formula	symmetry	theory	volume per atom [Å^3/atom]
Pb8Se3S3	No. 12	DFT-r2SCAN	28.6
RhSeSO8	No. 8	rev-vdW-DF2	13.7
In2Ga3PSb4	No. 160	PET-OMat-S (machine-learned potential)	30.7
Ti2TaP	No. 63	DFT-PBEsol	15.1
YNiGe3	No. 65	DFT-r2SCAN	17.9
Y4N2STeSe	No. 8	DFT-r2SCAN	23.2
Ti2VSn	No. 123	PET-OMat-S (machine-learned potential)	17.2
SrMgCl4	No. 65	SCAN+rVV10	26.8